Computed values

According to r2SCAN, La3Ag2Sn4 (space group C2/m) has an average La Bader charge of 1.42 e, an average Ag Bader charge of -0.54 e and an average Sn Bader charge of -0.79 e. According to r2SCAN, Rh4Mg2Si3 (space group Cmce) has a plasma energy ħω_p of 3.11 eV, a vF,rms of 3.59 ×10⁵ m/s, a ρ0λ product of 19.8 ×10⁻¹⁶ Ω m², a lowest Drude plasma frequency of 2.71 eV, a largest principal plasma frequency of 3.55 eV and a product of resistivity and electron mean free path along the most favourable axis of 14.8 ×10⁻¹⁶ Ω m².